KHoS2 (space group R-3m); r²SCAN; orientationally averaged clamped-ion permittivity: 4.50; orientationally averaged static dielectric constant ε(0): 11.2; mean polar phonon frequency: 36 meV; mean energy of the phonon modes ⟨Eph⟩: 21 meV